Simulation summary

* Zn2SiSe4 [I-42m, tetragonal]: HSE06 hybrid DFT calculated bandgap 3.23 eV
* Na3AgSn2O6 [C2/m, monoclinic]: r2SCANh static relative permittivity 10.1
* La2BC [C2/m], (51-2) surface: r2SCAN meta-GGA E_surf 0.77 J m⁻²
* Mn3Co3Ga2 [Pmmm, orthorhombic]: r2SCAN meta-GGA (remark: the magnetic order is undecided) maximum local magnetic moment 3.58 μ_B, saturation magnetisation μ_0M_s 1.75 T, unsigned degree of spin polarisation at E_F 22 %, energy change from FM to the most stable non-FM ordering 2 meV per magnetic atom
* ordered Ni2Sn0.5Ge0.5O4 [Immm, orthorhombic]: r2SCAN+U calculated direct gap E_g^dir 3.40 eV
* LuPt2Al [P6_3/mmc, hexagonal]: r2SCAN meta-GGA atomic volume 18.0 Å3/atom
* CaZn2N2 [P-3m1]: G0W0 from r2SCAN, with spin-orbit coupling where it matters, at 300 K valence-band density of states mass from G₀W₀ 1.46 m_e
* Hg2BeTe3 [Cc]: r2SCAN+rVV10 phonon thermal conductivity κ_ph in the direction where it is highest, from the Boltzmann equation with r2SCAN at 300 K 0.82 W/(m·K)
* Ga4SnSb2Te [I-42m, tetragonal]: HSE06+D3 total magnetic moment per atom 0.00 μB per atom
* CrSnSbO6 [P4_2nm, tetragonal]: r2SCAN+U highest longitudinal piezoelectric stress constant 0.04 C m⁻², highest longitudinal piezoelectric charge constant 0.2 pC/N, max. piezoelectric shear coefficient d_shear 0.4 pC/N, hydrostatic charge constant (d_h) 0.1 pC/N, minimum principal strain per unit electric field along the polar axis -0.1 pC/N, largest thin-film transverse piezoelectric coefficient e31,f 0.06 C m⁻²
* AgGa5S8 [P-42m], (001) surface: r2SCAN meta-GGA E_surf 0.33 J m⁻²
* ZrTa2Al4 [I4/mmm]: r2SCAN meta-GGA crystal density 7.64 g/cc, energy above the lowest-energy combination of other phases 28 meV/atom, cohesion energy 5.56 eV/atom, electronic density of states at the Fermi level N(E_F) 0.23 per eV per atom
* Mg2Ga2Te2S3 [P-3m1, trigonal], temperature: 600, bands: hse06, carriers: holes, doping: 19: AMSET without the carriers' screening of phonons (r2SCAN's bands fitted to HSE06's, without spin-orbit coupling) AMSET-calculated hole mobility μ_h at 600 K 11 cm² V⁻¹ s⁻¹, AMSET hole mobility along the second-best axis at 600 K 16 cm² V⁻¹ s⁻¹, Fröhlich scattering fraction for holes in the impurity-free crystal at 600 K 95 %, polar optical phonon scattering rate of holes in the pure crystal at 600 K 211.3 per ps, μ_p from AMSET at 600 K and 10¹⁹ holes/cm³ 10 cm² V⁻¹ s⁻¹, AMSET electrical conductivity at 600 K for a hole concentration of 10¹⁹ cm⁻³ 15 S/cm
* Ag2SiTeS2 [Cmc2_1, orthorhombic]: HSE06+D3 atomic volume 23.3 Å3/atom
* Y3MgIn2 [Cmmm, orthorhombic]: r2SCAN meta-GGA intermediate-to-maximum principal plasma frequency ratio 0.95, fraction of incident solar radiation absorbed by a flat surface 44 %, visible light transmission (VLT) at 10 nm film thickness 20 %, Q_LSP (−ε′/ε″) at 633 nm 0.06, reflectance at 633 nm 59 %, variation of reflectance R with polarisation at 633 nm 4 points
* BaBAsO5 [P3121]: r2SCAN meta-GGA shear modulus of elasticity 44 GPa, tensile modulus 113 GPa